Calculated properties

Calculations on monoclinic AgO6V2 in C2/c, #15 with r2SCAN yield an average Ag Bader charge of 1.18 e, an average V Bader charge of 2.28 e and an average O Bader charge of -0.96 e.
With r2SCAN, we obtain for orthorhombic B2MnNb in Pnma, #62 an average Nb Bader charge of 1.41 e, an average Mn Bader charge of 0.33 e and an average B Bader charge of -0.87 e.
Calculations on hexagonal Al9CaPd in P6_3/mmc, #194 with r2SCAN yield an average Ca Bader charge of 1.39 e, an average Pd Bader charge of -4.10 e and an average Al Bader charge of 0.30 e.
Calculations on orthorhombic Cr5V6W in Cmmm, #65 with r2SCAN yield an average V Bader charge of 0.51 e, an average W Bader charge of -1.24 e and an average Cr Bader charge of -0.37 e.